InP (indium phosphide), Ga-on-P substitution (Ga_{P}), charge -1, spin 1/2, about C1 symmetry, nucleus: In with 3 P at 2.55 to 2.58 Å and 1 Ga at 2.68 Å, 2.68 Å from the atom with the most spin
functional: r2SCAN on HSE06 geometries
remark: the isotropic part lacks core polarization; in a test radical the isotropic part was over 25% off the all-electron value
Fermi contact hyperfine parameter a of ¹¹⁵In: 851 MHz
axial component of the ¹¹⁵In hyperfine tensor, (A∥ − a_iso)/2: 99.4 MHz

HfO2 (hafnium oxide) (space group No. 29), In-on-Hf substitution (In_{Hf}), charge -2, spin 1/2, about C1 symmetry, nucleus: In with 5 O at 2.15 to 2.41 Å, part of the defect and with the most spin
functional: r2SCAN on HSE06 geometries
remark: this charge is never the stable one; the electron may be partly the host's own; the isotropic part lacks core polarization
Fermi contact hyperfine parameter a of ¹¹⁵In: 12406 MHz
axial component of the ¹¹⁵In hyperfine tensor, (A∥ − a_iso)/2: 19.8 MHz